[PBEsol] Ba3Sr3Ge2O2 (space group R-3m): calculated band gap E_g = 0.00 eV
[HSE06] YScPt2 (space group Fm-3m), (110) surface, 9.5 Å film: calculated band gap E_g = 0.00 eV
[PBEsol+D3(BJ)] Ga5PAs2Sb2(0 1 0) slab (space group Cm), slab thickness = 4.1 Å: calculated band gap E_g = 1.46 eV
[HSE06] RbAg2Cl3, (010) film, about 8 Å thick (on the ordered crystal's own axes), with Na for the outermost Ag: calculated band gap E_g = 4.41 eV
[HSE12+SOC] PtSi2(1 0 0) slab (space group Pnnm), slab thickness = 11.3 Å: calculated band gap E_g = 0.00 eV
[HISS] Co2Ni3Ru3Ge2Si6 (space group P1): calculated band gap E_g = 0.00 eV
[HSE12] RbCrI3 (space group C2/m): calculated band gap E_g = 2.63 eV
[HSE06] SrPt2In3(1 1 0) slab (space group Cmcm), slab thickness = 20.2 Å: calculated band gap E_g = 0.00 eV